| crystal | case | functional | remark | result |
|---|---|---|---|---|
| clean wz-ZnO(10-10) surface | ordered monolayer of the thiol C11H24OS (R-SH → RS* + H*, R = 11-hydroxyundecyl, H* on a surface anion), areal density 4.47 nm⁻², 3-molecule supercell | optB88-vdW on rev-vdW-DF2 geometries | this kind of calculation missed its lab check; such changes were mostly too negative | coating-induced work function change Δφ from the vacuum level shift under flat-band conditions -0.91 eV |
| bare tetragonal SrTiO3(001), TiO2-ended | ordered monolayer of the thiol C6H6S (R-SH → RS* + H*, R = phenyl, H* on a surface anion), areal density 3.3 nm⁻², 1-molecule supercell | rev-vdW-DF2 | this kind of calculation missed its lab check; such changes were mostly too negative | coating-induced work function change Δφ from the vacuum level shift under flat-band conditions -0.01 eV |
| bare AlN(10-10) | ordered monolayer of the thiol C7H8S (R-SH → RS* + H*, R = benzyl, H* on a surface anion), 3.24 molecules per nm², 1 per cell | BEEF-vdW on rev-vdW-DF2 geometries | this kind of calculation missed its lab check; such changes were mostly too negative | coating-induced work function change Δφ from the vacuum level shift under flat-band conditions -0.64 eV |
| bare SnO2(110) in the rutile structure | ordered monolayer of the phosphonic acid C12H24F3O3P (R-PO(OH)2 → RPO3H* + H*, R = 12,12,12-trifluorododecyl, H* on a surface anion), areal density 3.11 nm⁻², 2-molecule supercell | optB88-vdW on rev-vdW-DF2 geometries | this kind of calculation missed its lab check; sensitive to the slab's thickness; such changes were mostly too negative; a proton has passed between the heads, so the equation gives their average form | coating-induced work function change Δφ from the vacuum level shift under flat-band conditions -0.76 eV |
| bare Pd(111) substrate | ordered monolayer of the amine C6H7N (R-NH2 → RNH2*, R = phenyl), areal density 5.09 nm⁻², 2-molecule supercell | rev-vdW-DF2 | this kind of calculation missed its lab check; r2SCAN+rVV10's magnetism here may be an artefact; such changes were mostly too negative; not every molecule is bonded to the surface; without spin, though the layer may be magnetic | coating-induced work function change -1.81 eV |
| pristine α-Al2O3(1-102) | ordered monolayer of the phosphonic acid C18H39O3P (R-PO(OH)2 → RPO3H* + H*, R = octadecyl, H* on a surface anion), areal density 4.11 nm⁻², 1-molecule supercell | optB88-vdW on rev-vdW-DF2 geometries | this kind of calculation missed its lab check; such changes were mostly too negative | coating-induced work function change Δφ from the vacuum level shift under flat-band conditions -1.15 eV |
| clean (001) surface of monoclinic HfO2 | ordered monolayer of the carboxylic acid C7H5F9O2 (R-COOH → RCOO* + H*, R = 1H,1H,2H,2H-perfluorohexyl, H* on a surface anion), areal density 2.53 nm⁻², 2-molecule supercell | r2SCAN+rVV10 on rev-vdW-DF2 geometries | this kind of calculation missed its lab check; such changes were mostly too negative; the surface may rebuild to a lower form; includes a rearrangement of the surface | coating-induced work function change Δφ from the vacuum level shift under flat-band conditions -1.31 eV |
| anatase-type TiO2 with a clean exposed (101) plane | ordered monolayer of the thiol C6H5F9S (R-SH → RS* + H*, R = 1H,1H,2H,2H-perfluorohexyl, H* on a surface anion), areal density 2.58 nm⁻², 1-molecule supercell | rev-vdW-DF2 | this kind of calculation missed its lab check; such changes were mostly too negative; protons moved, so the layer isn't quite the equation's product | coating-induced work function change Δφ from the vacuum level shift under flat-band conditions -0.59 eV |
| bare monoclinic ZrO2(001) | ordered monolayer of the phosphonic acid C6H7O3P (R-PO(OH)2 → RPO3H* + H*, R = phenyl, H* on a surface anion), 3.73 molecules per nm², 1 per cell | r2SCAN+rVV10 on rev-vdW-DF2 geometries | this kind of calculation missed its lab check; such changes were mostly too negative; the surface may rebuild to a lower form; includes a rearrangement of the surface | coating-induced work function change Δφ from the vacuum level shift under flat-band conditions -1.46 eV |
| bare GeO2(110) in the rutile structure | ordered monolayer of the phosphonic acid C8H19O3P (R-PO(OH)2 → RPO3H* + H*, R = octyl, H* on a surface anion), areal density 2.8 nm⁻², 1-molecule supercell | optB88-vdW on rev-vdW-DF2 geometries | this kind of calculation missed its lab check; sensitive to the slab's thickness; such changes were mostly too negative | coating-induced work function change Δφ from the vacuum level shift under flat-band conditions -2.37 eV |
| pristine (0001) surface of hexagonal La2O3 | ordered monolayer of the phosphonic acid C18H39O3P (R-PO(OH)2 → RPO3H* + H*, R = octadecyl, H* on a surface anion), areal density 3.74 nm⁻², 2-molecule supercell | rev-vdW-DF2 | this kind of calculation missed its lab check; such changes were mostly too negative; protons moved, so the layer isn't quite the equation's product; includes a rearrangement of the surface | coating-induced work function change Δφ from the vacuum level shift under flat-band conditions 0.20 eV |